Calculations on TiTa2Mo (space group F-43m, No. 216) with DFT (PBEsol) (remark: without LO-TO splitting) yield a maximum zone-center phonon frequency (no LO-TO splitting) of 230 cm⁻¹.
With r2SCAN meta-GGA, we obtain for RbSnInF6 (space group P1, No. 1) (remark: doubtful; without LO-TO splitting) a maximum zone-center phonon frequency (no LO-TO splitting) of 530 cm⁻¹.
With DFT (PBEsol), we obtain for Al3BN4 (space group P-43m, No. 215) (remark: without LO-TO splitting) a maximum zone-center phonon frequency (no LO-TO splitting) of 758 cm⁻¹.
Calculations on Sc2InN3 (space group Immm, No. 71) with PET-OMAD-S (machine-learned potential) (remark: without LO-TO splitting) yield a maximum zone-center phonon frequency (no LO-TO splitting) of 543 cm⁻¹.
Calculations on ZrSnTe4 (space group I-4, No. 82) (on the lattice of TiSnTe4) with r2SCAN meta-GGA (remark: without LO-TO splitting) yield a maximum zone-center phonon frequency (no LO-TO splitting) of 228 cm⁻¹.
With r2SCAN+D3(BJ), we obtain for Ba2Ca2IBr7 (space group Cm, No. 8) (on the lattice of Sr2Ca2IBr7) (remark: without LO-TO splitting) a maximum zone-center phonon frequency (no LO-TO splitting) of 219 cm⁻¹.
Calculations on SrZn2AgGa (space group I4mm, No. 107) with PET-MAD-S 1.6 (machine-learned potential) (remark: without LO-TO splitting) yield a maximum zone-center phonon frequency (no LO-TO splitting) of 194 cm⁻¹.
Calculations on hexagonal WC (+3% biaxial strain in the (11-20) plane, other dimensions held) with DFT (PBEsol) (remark: without LO-TO splitting) yield a maximum zone-center phonon frequency (no LO-TO splitting) of 569 cm⁻¹.
Calculations on Mg6TiO8 (space group Fm-3m, No. 225) (+1.5% uniaxial strain along [001]) with rigid-ion Morse (force field) (remark: without LO-TO splitting) yield a maximum zone-center phonon frequency (no LO-TO splitting) of 777 cm⁻¹.
Calculations on Co2As2O7 (space group C2/m) (at 15 GPa) with PET-OMat-S (machine-learned potential) (remark: without LO-TO splitting) yield a maximum zone-center phonon frequency (no LO-TO splitting) of 1020 cm⁻¹.
Calculations on TiNb2Si2 (space group P4/mbm) with PET-MAD-S 1.6 (machine-learned potential) (remark: without LO-TO splitting) yield a maximum zone-center phonon frequency (no LO-TO splitting) of 444 cm⁻¹.
With MACE-MPA-0 (machine-learned potential), we obtain for Al4SbPBi2 (space group I-4) (remark: without LO-TO splitting) a maximum zone-center phonon frequency (no LO-TO splitting) of 342 cm⁻¹.
With r2SCAN+rVV10, we obtain for In2GeF4 (space group I4/mmm, No. 139) (remark: without LO-TO splitting) a maximum zone-center phonon frequency (no LO-TO splitting) of 360 cm⁻¹.
Calculations on Pb3Cd2S2Se3 (space group R3m, No. 160) with DFT (PBEsol) (remark: without LO-TO splitting) yield a maximum zone-center phonon frequency (no LO-TO splitting) of 227 cm⁻¹.
Calculations on ScAlO3 (space group R-3, No. 148) with PET-OMat-S (machine-learned potential) (remark: without LO-TO splitting) yield a maximum zone-center phonon frequency (no LO-TO splitting) of 680 cm⁻¹.
Calculations on Hf2Zr2O (space group P4/mmm, No. 123) with BEEF-vdW (remark: without LO-TO splitting) yield a maximum zone-center phonon frequency (no LO-TO splitting) of 444 cm⁻¹.